First-principles data

formula	symmetry	case	functional	remark	result
Sc substituting for Al at the 180° domain wall on (10-10) in wurtzite AlN	-	IDB* zigzag wall, q = 0, 185 Å² of wall per defect, wall kept planar as it moves	r2SCAN on r2SCAN+rVV10 geometries	not checked against measurements	energy barrier for the DW to step through the point defect, easy direction of motion 5.905 eV; energy barrier for the DW to step through the point defect, hard direction of motion 6.032 eV; Ea for domain-wall motion past the defect (overall, easy direction) 6.097 eV; ΔE_barrier for the DW to pass the defect, overall, harder direction 6.106 eV; Eb of the pristine domain wall (same wall area) 6.017 eV
Cu(110) + 16.7 N/nm² (adsorbed on the bare surface)	-	in-plane supercell area: 0.72 nm2	RPBE//r2SCAN+rVV10	a rebuilt layer, which a real surface needn't reach; r2SCAN+rVV10 missed its lab check on level shifts; the slab may be too thin	Φ 4.97 eV; change in work function from the unmodified surface 0.67 eV
non-polar orthorhombic (Pbcn) Hf0.5Zr0.5O2 with Gd on 3.12% of the cation sites and F on 1.56% of the anion sites	-	stress-free, one quasi-random Zr16Hf15GdO63F cell	r2SCAN+rVV10	-	cell volume normalized per cation site 36.73 Å3
product complex of the gas-phase silylation Ru(C2H5)Cp(CO)2 + SiH4 → Ru(C2H5)(SiH3)(CO)2 + CpH	-	calculated as a singlet	PBE0-D3(BJ)//ωB97X-D3(BJ)	not checked against measurements	H − H(separated reactants) at 298 K 41.9 kJ mol⁻¹
low-density amorphous InGaZnO4 (5.24 g/cm³)	-	mean spectrum of 8 random O atoms, pristine, quenched model 4, 1 eV broadening, energies calibrated against the measured ZnO peak	r2SCAN with a full core hole	such values missed their lab check; a learned potential made the glass	photon energy at which the O K-edge absorption cross section first reaches 0.25 Mb 531.95 eV; spectral centroid Ec of the oxygen K-edge absorption in the range 528 to 548 eV 538.51 eV; O K-edge absorption peak energy (single peak) 534.1 eV
interstitial C at the asymmetric 61.9° grain boundary (1 -5 5)/(-7 -1 1) (Σ17) in bcc Mo	-	site ranked 2 of 64 from the most stable by a learned potential, 0.71 solute atoms per nm²	r2SCAN + Landauer transport	this method missed its lab check on pure metals' clean boundaries	impurity-induced excess boundary resistance (resistance × area) -0.009 fΩ m²; areal resistance 0.943 fΩ m²; mean electron reflection probability for incidence from the (1 -5 5) grain 51.8 %; mean electron reflection probability for incidence from the (-7 -1 1) grain 54.4 %; conductance per area from the Landauer formula 0.5635 ×10¹⁵ S/m²
bixbyite indium oxide	-	Ni-for-In substitution (Ni(In)), charge 0, spin 1/2, on the In site with 6 O at a mean 2.18 Å, about Ci symmetry, nucleus: Ni with 6 O at 1.96 to 2.18 Å, part of the defect and with the most spin	PBEsol on HSE06 geometries	-	Voronoi atomic spin population ρ 0.734 electrons
a-Al2O3 functionalized with OH at 7.2 groups/nm²	-	C atom (bonded to 2 H and 2 C; C-C 1.52 to 1.53 Å) of intact adsorbed butanal, adsorbate coverage of 0.90 per nm²	HSE06 ΔSCF on r2SCAN+rVV10 geometries	not checked against measurements; one small patch, and a learned potential made the glass; the surface is metastable, as it has a lower form	core-level C 1s binding-energy shift (relative to C bonded to 2 H and 2 C in gaseous butanal, 1.52 and 1.52 Å from its heavy neighbours) 0.27 eV
gaseous SeF2	-	name: selenium difluoride	ωB97M-V//ωB97X-D3(BJ)	-	Se-centred 4p character of the orbital holding the additional electron in the structurally relaxed anion 84 %; F-centred 2p character of the orbital holding the additional electron in the structurally relaxed anion 15 %; root-mean-square (RMS) radius of the orbital occupied by the extra electron in the geometry-optimized anion 1.5 Å
c-boron nitride	-	defect pair of a H interstitial defect and a vacant B site (H(i)–Va(B)), charge 0, C3v symmetry, local vibrational mode: the only one, mainly a stretch of N-H	HSE06 at r2SCAN's lattice	-	harm. freq. 3337 cm⁻¹
ordered Mg0.5Cd0.5Ag	Fm-3m	-	r2SCAN with spin–orbit coupling	not checked against measurements	product of bulk resistivity and electron mean free path, ρ₀λ, for constant mean free path 9.41 ×10⁻¹⁶ Ω m²
amorphous Si3N4 with surface densities of 4.3 NH2 and 4.3 NH per nm²	-	tricarbonyl(1,3-cyclohexadiene)ruthenium adsorbed on a full inhibitor layer of acetic acid (bound by AcOH + NH2* → C2H3O2* + NH3; 4.3 per nm²), less one molecule per cell,, 10 Pa gas pressure, 1.16 nm² cell	transition-state theory on optB88-vdW//r2SCAN+rVV10	not checked against measurements; one patch of a glass that a learned potential made; the slab has a lower form; with estimated vibrations	log10 θeq of the intact molecule at 250 °C, neglecting reactions -5.6